Compound & Symmetry & Case & Method & Result \\
\hline
Hf$_2$ZrCN$_2$ & Fmm2, #42 & - & GGA-PBE & calculated band gap E$_g$ 0.00 eV \\
Li$_3$Al$_2$GaO$_6$ (010) surface & C2/m, #12 & t$_{film}$ = 4.3 Å & HSE06@PBE & ionization potential 6.72 eV \\
B19 MoIr & Pmma & (001) surface, 14.4 Å film & PET-OMAD-S (machine-learned potential) & surface energy γ 2.65 J/m^2 \\
Sn$_2$Ge$_5$Si$_5$ & P3m1, #156 & neutral antisite silicon on the germanium sublattice (site 2 of 5), periodic cell with 36 atoms & GGA-PBE & average displacement of first-nearest-neighbor atoms away from the defect site -0.046 Å; max. displacement of host atoms 0.059 Å \\